Relaxed structures from a DFT study of Mo((CH3)3CN)2Cl2 adsorbed on Mo(110) precovered with 2.3 (CH3)3CN per nm²

They can include metastable forms and reference structures, such as a clean host or a free molecule. Learned potentials proposed many of the starting structures, and made any amorphous part.

A slab (C24Cl2H54Mo101N6), relaxed in rev-vdW-DF2 with the first 50 atoms held:
187
Lattice="13.6343 0 0 -4.5448 12.8545 0 0 0 32.5" pbc="T T F"
Mo 0 0 6
Mo 2.727 0 6
Mo 5.454 0 6
Mo 8.181 0 6
Mo 10.907 0 6
Mo -0.909 2.571 6
Mo 1.818 2.571 6
Mo 4.545 2.571 6
Mo 7.272 2.571 6
Mo 9.998 2.571 6
Mo -1.818 5.142 6
Mo 0.909 5.142 6
Mo 3.636 5.142 6
Mo 6.363 5.142 6
Mo 9.089 5.142 6
Mo -2.727 7.713 6
Mo 0 7.713 6
Mo 2.727 7.713 6
Mo 5.454 7.713 6
Mo 8.181 7.713 6
Mo -3.636 10.284 6
Mo -0.909 10.284 6
Mo 1.818 10.284 6
Mo 4.545 10.284 6
Mo 7.272 10.284 6
Mo 0.909 1.286 8.227
Mo 3.636 1.286 8.227
Mo 6.363 1.286 8.227
Mo 9.089 1.286 8.227
Mo 11.816 1.286 8.227
Mo 0 3.856 8.227
Mo 2.727 3.856 8.227
Mo 5.454 3.856 8.227
Mo 8.181 3.856 8.227
Mo 10.907 3.856 8.227
Mo -0.909 6.427 8.227
Mo 1.818 6.427 8.227
Mo 4.545 6.427 8.227
Mo 7.272 6.427 8.227
Mo 9.999 6.427 8.227
Mo -1.818 8.998 8.227
Mo 0.909 8.998 8.227
Mo 3.636 8.998 8.227
Mo 6.363 8.998 8.227
Mo 9.089 8.998 8.227
Mo -2.727 11.569 8.227
Mo 0 11.569 8.227
Mo 2.727 11.569 8.227
Mo 5.454 11.569 8.227
Mo 8.181 11.569 8.227
Mo 10.902 0.018 10.43
Mo 13.629 0.004 10.448
Mo 12.709 2.563 10.424
Mo 9.106 5.15 10.423
Mo -2.722 7.695 10.429
Mo 2.714 7.724 10.405
Mo 8.187 7.708 10.446
Mo 0.922 12.844 10.404
Mo 2.736 0 10.465
Mo 8.181 0.001 10.486
Mo 1.808 2.576 10.467
Mo 4.552 2.565 10.465
Mo 7.27 2.578 10.471
Mo 9.992 2.581 10.47
Mo -1.811 5.132 10.47
Mo 0.911 5.135 10.472
Mo 3.629 5.148 10.465
Mo 6.372 5.136 10.467
Mo 0 7.712 10.486
Mo 5.445 7.713 10.464
Mo -3.632 10.276 10.467
Mo -0.918 10.283 10.476
Mo 1.818 10.283 10.482
Mo 4.554 10.284 10.477
Mo 7.268 10.292 10.466
Mo 9.158 1.211 12.621
Mo 0.9 1.289 12.58
Mo 3.627 1.287 12.567
Mo 11.82 1.29 12.572
Mo 8.175 3.846 12.644
Mo 0.006 3.866 12.643
Mo 10.907 3.856 12.592
Mo 4.552 6.425 12.567
Mo 7.281 6.422 12.579
Mo 9.993 6.422 12.573
Mo -0.978 6.501 12.622
Mo 1.003 8.939 12.622
Mo 6.407 8.968 12.641
Mo 9.087 8.996 12.578
Mo -2.769 11.598 12.647
Mo 2.633 11.628 12.618
Mo 8.185 11.57 12.578
Mo 6.352 1.267 12.656
Mo 2.757 3.841 12.654
Mo 5.423 3.872 12.654
Mo 1.828 6.446 12.658
Mo -1.805 9.007 12.658
Mo 3.638 8.986 12.658
Mo -0.001 11.582 12.654
Mo 5.438 11.559 12.659
N 6.806 2.905 13.936
N 1.374 4.81 13.936
N 5.055 9.915 13.933
N -1.408 10.647 13.933
H 8.268 1.149 15.378
C 6.891 2.838 15.427
C 1.287 4.863 15.428
H -0.094 6.55 15.379
H 0.347 9.244 15.431
C 5.044 9.961 15.426
C -1.368 10.589 15.427
H 9.075 2.745 15.492
H -0.896 4.953 15.503
H -2.123 8.538 15.523
H 3.287 11.248 15.499
H 5.731 12.036 15.525
H 5.733 0.996 15.584
H 0.484 2.841 15.609
H 7.691 4.863 15.62
H 2.444 6.707 15.613
H 6.495 8.338 15.601
H 2.919 9.501 15.589
H -3.391 9.789 15.623
H 7.042 10.828 15.587
H 0.773 10.976 15.55
H -1.05 12.739 15.632
H 4.751 2.484 15.662
H 2.261 2.929 15.696
H 5.914 4.77 15.713
H 3.427 5.218 15.667
H 4.796 7.8 15.65
H -2.763 12.25 15.679
C 8.206 2.157 15.831
C -0.027 5.544 15.836
C -2.364 9.535 15.931
C 0.048 10.213 15.876
C 3.628 10.28 15.914
C 6.014 11.044 15.919
C 5.706 2.029 15.972
C 1.329 3.437 15.993
C 6.849 4.262 16.002
C 2.472 5.667 15.983
C 5.488 8.596 15.971
C -1.745 11.965 15.994
H 8.27 2.041 16.925
H -0.085 5.662 16.93
H -2.331 9.474 17.031
H 0.103 10.119 16.972
H 3.596 10.349 17.014
H 6.004 11.097 17.02
H 5.736 1.991 17.073
H 1.278 3.458 17.093
H 6.908 4.23 17.102
H 2.437 5.681 17.085
H 5.517 8.618 17.071
H -1.713 11.949 17.095
H 5.521 5.972 18.547
H 3.312 7.218 18.73
H 6.439 7.433 19.005
H 4.218 8.7 19.134
C 5.917 6.547 19.396
C 3.737 7.806 19.557
Cl 2.544 3.111 19.919
H 6.641 5.922 19.937
H 2.923 8.13 20.216
C 4.774 6.98 20.333
N 4.168 5.772 20.845
H 0.995 7.518 21.137
H -0.591 5.545 21.173
H 5.831 8.689 21.161
C 5.328 7.781 21.523
Mo 3.221 4.529 21.604
H 6.052 7.178 22.089
C 1.039 7.518 22.235
H 4.516 8.077 22.202
N 1.78 5.184 22.331
C -0.586 5.591 22.271
H 2.032 7.871 22.55
H -1.392 6.264 22.599
H 0.284 8.222 22.614
H -0.785 4.584 22.661
C 0.769 6.111 22.781
Cl 4.497 3.671 23.312
C 0.801 6.114 24.319
H 0.624 5.102 24.71
H 1.778 6.461 24.684
H 0.02 6.784 24.706
